HgF2 (mercuric fluoride) in P4/nmm, no. 129; vdW-DF-cx; formation energy per atom -1.40 eV/atom [experimental value: HgF2 (Fm-3m): formation enthalpy = -100 kcal/mol (298 K)]
NbCoB in P-62m, no. 189, no spin; DFT (r2SCAN); density 8.31 g/cm^3; crystal binding energy relative to isolated atoms 6.28 eV/atom; DOS(EF) 0.843 per eV per atom
PdAs2O6 (palladium metaarsenate) in P-31m, no. 162; DFT (r2SCAN); bulk modulus B 166 GPa
SrMgSi in Pnma, no. 62; LAK; formation energy per atom -0.39 eV/atom
Rb2AgAs in Cmcm, no. 63; r2SCAN+rVV10; density 4.58 g/cm^3; crystal binding energy relative to isolated atoms 2.44 eV/atom
Al2Sb4O13 in C2/m, no. 12; DFT (r2SCAN); shear modulus G 81 GPa; E 212 GPa
MgWPt6 in Fm-3m, no. 225; DFT (r2SCAN); magnetic moment per atom 0.00 μB/atom
CsAu2F7 in Ccce, no. 68; DFT (r2SCAN); calculated minimum direct band gap 2.02 eV
CsThBrCl4 in Pnma, no. 62; r2SCAN+rVV10; magnetic moment per atom 0.00 μB/atom
CsNa5As2 in P3m1; DFT (r2SCAN); mean atomic volume 30.6 Å3/atom
KCuAlF6 in P4mm; the learned potential PET-MAD, at its own relaxed structure and not DFT's; MLIP-relaxed volume 13.17 Å3/atom; formation energy from a machine learning potential at its own optimized geometries -2.981 eV/atom; energy relative to competing phases from a machine-learning potential at its own optimized geometries 44 meV/atom
K3La2Sb3 in Cmcm, no. 63; hybrid DFT (HSE06); calculated minimum direct band gap 0.85 eV
Pr2Y4O9 in Cm, no. 8; DFT (r2SCAN) (remark: 4f moments left out); magnetic moment per atom 0.00 μB/atom
Cd3Sb2 in P-1, no. 2; r2SCAN+rVV10; magnetic moment per atom 0.00 μB/atom
Li2SiS3 in Cmc21, no. 36; DFT (r2SCAN); magnetic moment per atom 0.00 μB/atom
GdTe (gadolinium monotelluride) in Fm-3m, no. 225; DFT (r2SCAN); mean atomic volume 30.2 Å3/atom